Crystal, Case, Theory, Remark, Result
bare (100)-oriented TiC surface, "ordered monolayer of the phosphonic acid C8H19O3P (R-PO(OH)2 → RPO3H* + ½ H2, R = octyl), molecules packed at 3.57 per nm², 1 to a cell", rev-vdW-DF2, not checked against measurements, "SAM formation energy per molecule vs the unfunctionalized surface and gas-phase precursor (negative if exothermic) -2.39 eV; areal reaction energy ΔE/A (uncoated surface and gas as reference, ΔE < 0 favorable) -8.5 eV/nm²; substrate workfunction (WF) before SAM deposition 4.72 eV"
amorphous gallium-zinc oxide (2:1 Ga:Zn), "Ga atom (bonded to 4 O at 1.82 to 1.90 Å) (the 2nd highest in coupling of 4 such), defect-free, melt-quenched sample 7", r2SCAN meta-GGA, such values missed their lab check; a learned potential made the glass, C_Q(⁷¹Ga) 15.4 MHz; EFG tensor asymmetry 0.20
"N,N'-dimethylacetamidinate detachment from adsorbed Al(Me-amd)(C2H5)2 on aluminum-terminated Ni2Al3(10-11), leaving Al(C2H5)2* and Me-amd*", "Me-amd: N,N'-dimethylacetamidinate", harmonic transition-state theory on optB88-vdW//rev-vdW-DF2, the same calculation in rev-vdW-DF2 missed its lab check on barriers, log10 k_fwd (s⁻¹) at 200 °C 4.8; log10 k_fwd (s⁻¹) at 300 °C 6.4; log10 k_fwd (s⁻¹) at 400 °C 7.5; base-10 logarithm of the per-site reverse rate constant in s⁻¹ at 300 °C and unit coverages 3.6; reactive sticking coefficient at 300 °C (log10) 0.0
Ge, "Cu_{Ge} center, at the measured lattice, charge -1, spin 1, about C3v symmetry, nucleus: Ge with 4 Ge at 2.45 to 2.46 Å, 3.96 Å from the atom with the most spin, mean of 6 alike", PBEsol on HSE06 geometries, the ground state is unsure; probably depends on the cell's size; sensitive to the k-mesh, site spin magnetisation (Voronoi-cell integration) 0.038 electrons